{"compound": "BaPd2SbSn(012) surface", "space_group": "P2_1/m, #11", "method": "r2SCAN", "work function [eV]": 3.96}
{"compound": "F2Sn", "space_group": "Fm-3m, #225", "experimental value": "F2Sn (C2/c): density = 4.85 g/cm³ (293 K)", "method": "PBE0", "calculated least direct gap [eV]": 5.25, "density [g/cm³]": 5.20}
{"compound": "CoCu2O3", "space_group": "Pmmn, #59", "method": "r2SCAN+U", "density [g/cm³]": 6.42, "energy above competing phases [meV/atom]": 46}
{"compound": "Hf4InRu5", "space_group": "R-3m, #166", "method": "r2SCAN", "bulk modulus [GPa]": 207}